cobalt cluster (n = 3) on a bare TaC(100) substrate, lowest-lying isomer found, unreacted with the support / r2SCAN+rVV10 (remark: this method missed its lab check; its magnetic state differs between methods) / binding energy per atom against isolated adatoms (positive if bound): 0.77 eV / energy to detach one atom as an isolated adatom: 1.05 eV / binding energy per atom against free atoms (positive if bound): 3.75 eV